Simulation summary

When MgPt$_{2}$Al(100) (I4/mmm) (8.2 Å film) is calculated with r²SCAN+rVV10 (remark: doubtful: it includes the strain energy of another functional's geometry), the γ$_{surf}$ is 1.8 J/m^2.
When the point defect $\mathrm{N_{O}}$ (6-fold site) in Na$_{2}$MgIrO$_{4}$ (P2/m) (1 in 16) is calculated with PBEsol (remark: doubtful: the cells may be in different spin or electronic states, so their differences needn't come from the stated change), the N(E) within ~0.4 eV of E$_{F}$ is 0.379 states/eV per atom, the spin polarization near the Fermi level is -37.16 %, the total spin moment per cell is 0.947 μB and the maximum atom-resolved spin moment is 0.483 μB.
When NbCoB$_{2}$(010) (Pnma) (6.3 Å film) is calculated with r2SCAN, the average nearest-neighbour interatomic distance is 1.965 Å, the geometric slab thickness excluding atomic radii is 4.760 Å and the closest atom–atom distance is 1.776 Å.
When Au substituting for Ag (site 3 of 3) in AgAl (P3m1) (16.7% Au) is calculated with r²SCAN+SOC, the N(E) within ~0.4 eV of E$_{F}$ is 0.313 states/eV per atom.
When a two-dimensional crystal of CaSb$_{2}$F$_{12}$ (C2) (2 layers) is calculated with HSE06+D3(BJ), the calculated lowest direct bandgap is 7.387 eV.
When ordered CdSe$_{0.25}$S$_{0.75}$ (Amm2) is calculated with PBEsol, the theoretical density is 4.809 g/cm3, the average nearest-neighbour interatomic distance is 2.523 Å, the a-axis length is 4.196 Å, the cell length b is 10.06 Å, the c lattice constant is 10.22 Å and the average distance d$_{avg}$ from Se to the 4 nearest atoms is 2.622 Å.
We ran HSE06 on a (001) film of Ti3SiC (about 12 Å thick (on the ordered crystal's own axes), with Ta for the outermost Ti) and found that its N(E) within ~0.2 eV of E$_{F}$ is 0.398 states/eV per atom.
When Mg$_{3}$Hf$_{2}$(11$\bar{2}$0) (R$\bar{3}$m) (7.9 Å film) is calculated with r2SCAN (remark: doubtful), the N(E) within ~0.2 eV of E$_{F}$ is 0.839 states/eV per atom.
When the (110) surface of ScNbO4 (C2/m) (7.4 Å film) is calculated with r²SCAN+rVV10, the ionization energy is 7.3 eV.
We ran PBEsol on the point defect $\mathrm{In_{Ga}}$ (site 3 of 4) in Ga$_{4}$Al$_{3}$AsSb$_{6}$ (Cm) (1 in 12) and found that its substitution energy is 0.2 eV.
We ran PBEsol on BaSrAgBi (F$\bar{4}$3m) and found that its enthalpy of formation is -0.6 eV atom⁻¹.
We ran PET-OMat-S (machine-learned potential) on MgHf$_{2}$S$_{4}$(001) (C2/m) (5.5 Å film) and found that its γ$_{surf}$ is 1.5 J/m^2.
We ran r²SCAN+D3(BJ)-ATM on V$_{4}$ZnC$_{2}$S(11$\bar{2}$0) (P$\bar{6}$m2) (4.5 Å film) and found that its γ$_{surf}$ is 2.5 J/m^2.
We ran EV93 on the neutral point defect $\mathrm{Cd_{Mg}}$ in ordered Mg$_{0.75}$Cd$_{0.25}$Se (P$\bar{4}$3m) (32-atom cell) and found that its calculated largest gap near E$_{F}$ is 2.623 eV and its calculated energy separation between the highest filled and lowest empty states is 2.623 eV.
We ran PBEsol on the point defect $\mathrm{Ag_{Cu}}$ in KNa$_{2}$Cu$_{3}$P$_{2}$ (R$\bar{3}$m) (1 in 12) and found that its substitution energy is 0.1 eV.
When Cs$_{3}$VO$_{2}$S$_{2}$ (Imm2) is calculated with MACE-MPA-0 (machine-learned potential) (remark: without LO-TO splitting), the highest-frequency Γ mode without LO–TO splitting is 778 cm-1.
When the point defect $\mathrm{N_{O}}$ in GdNiO$_{3}$ (R$\bar{3}$c) (16.7% N) is calculated with PBEsol+DMFT, the largest long-lived d-shell local moment in the paramagnetic state is 0.334 μB and the max. d-shell μ$_{inst}$ is 1.280 μB.
We ran PBEsol on HfRh$_{4}$NiZn$_{2}$ (P4/mmm) and found that its a-axis length is 4.271 Å and its c lattice constant is 6.036 Å.
We ran r2SCAN on the point defect $\mathrm{F_{O}}$ (site 2 of 4) in ZrVO$_{4}$ (C2/m) (12.5% F) (remark: doubtful) and found that its calculated largest gap near E$_{F}$ is 1.948 eV.
When AgInS$_{2}$O$_{8}$ (C2/m) is calculated with HSE06, the average volume per atom is 14 Å³ per atom.
We ran r2SCAN on ordered Ga$_{0.75}$Al$_{0.25}$N (Cm) and found that its closest atom–atom distance is 1.894 Å.
We ran PBEsol on VCo$_{5}$ (C2/m) (remark: doubtful) and found that its enthalpy of formation is -0.1 eV atom⁻¹.
We ran PBEsol on Mn$_{3}$Fe$_{2}$Co$_{2}$(11$\bar{2}$0) (R3m) (6.0 Å film) (remark: doubtful) and found that its net spin moment is 0.5 μ_B/atom.
We ran PET-OMat-S (machine-learned potential) on the point defect $\mathrm{Pb_{Sb}}$ (site 1 of 2) in Zr$_{2}$TiNi$_{4}$Sb$_{4}$ (I$\bar{4}$2m) (1 in 12) and found that its substitution energy is 1.2 eV.
When CaY$_{2}$GaO (P4/mmm) is calculated with HSE06, the calculated energy band gap is 0.0 eV.
We ran PET-OMat-S (machine-learned potential) on the point defect $\mathrm{P_{As}}$ in Sc$_{3}$AsS$_{2}$ (P$\bar{3}$m1) (1 in 4) and found that its substitution energy is -0.4 eV.
We ran rVV10 on the neutral point defect $\mathrm{Te_{Se}}$ (site 1 of 2) in MoSeTe (P$\bar{3}$m1) (36-atom cell) and found that its calculated largest gap near E$_{F}$ is 0.486 eV and its calculated energy separation between the highest filled and lowest empty states is 0.486 eV.
When ScAu$_{2}$Zn (Fm$\bar{3}$m) is calculated with HSE06, the N(E) within ~0.4 eV of E$_{F}$ is 0.405 states/eV per atom.
We ran vdW-DF3-opt1 on ordered Cu$_{2}$ZnSiS$_{3}$Te$_{0.5}$Se$_{0.5}$ (Pm) (remark: doubtful: it includes the strain energy of another functional's geometry) and found that its enthalpy of formation is -0.5 eV atom⁻¹.
We ran HSE06 on the (110) surface of Cs2Sb (Pnma) (8.8 Å film) and found that its calculated energy band gap is 0.2 eV.
When the point defect $\mathrm{Ge_{Ga}}$ in ordered CuIn$_{0.5}$Ga$_{0.5}$Te$_{2}$ (I$\bar{4}$2m) (1 in 4) is calculated with r2SCAN, the a-axis length is 6.165 Å, the c lattice constant is 12.22 Å, the mean dopant-site bond length (CN = 4) is 2.753 Å and the volume change per atom is 0.883 %.
We ran LDA on the (001) surface of IrCo6Ni5 (Immm) (10.4 Å film) and found that its net spin moment is 1.2 μ_B/atom.